DFT results

HSE06 hybrid DFT predicts that tetragonal Cu2InAlTe4 (I-42m) has a volume per atom of 29 Å³ per atom. r2SCAN meta-GGA predicts that Ba4Zn3Al (Pmm2) has a volume per atom of 35 Å³ per atom. r2SCAN meta-GGA gives tetragonal WPtAg (P4/nmm) a volume per atom of 16 Å³ per atom. PET-OMat-S (machine-learned potential) predicts that hexagonal Ti4InC2P (P-6m2) has a volume per atom of 14 Å³ per atom. r2SCAN meta-GGA gives rhombohedral Ba4HfSn3O12 (R-3m) a volume per atom of 15 Å³ per atom. r2SCAN+D3(BJ)-ATM gives Ca4Zn3In (I4/mmm) a volume per atom of 25 Å³ per atom. r2SCAN meta-GGA gives BaSnS3 (Pm-3m) a volume per atom of 26 Å³ per atom. rVV10 gives monoclinic PtV2Se6 (C2/m) a volume per atom of 21 Å³ per atom.